First-principles data

NiAl (Pm-3m, no. 221), Be diffusion by exchange with a vacancy, Al sublattice, paired with V_Al, rich limits at the elemental references or the onset of spontaneous vacancy formation, other compounds not considered; PBEsol on r²SCAN geometries (remark: the same calculation in r2SCAN missed its lab check; an upper bound; diffusion in real samples may be far faster); activation energy of diffusion with equilibrium vacancies (Ni-rich) 2.90 eV; activation energy of diffusion with equilibrium vacancies (Al-rich) 4.02 eV
OsAl (Pm-3m, no. 221), Zn diffusion by exchange with a vacancy, Os sublattice, paired with V_Os, rich limits at the elemental references or the onset of spontaneous vacancy formation, other compounds not considered; r2SCAN (remark: this method missed its lab check; an upper bound; diffusion in real samples may be far faster); activation energy of diffusion with equilibrium vacancies (Os-rich) 4.26 eV; activation energy of diffusion with equilibrium vacancies (Al-rich) 3.37 eV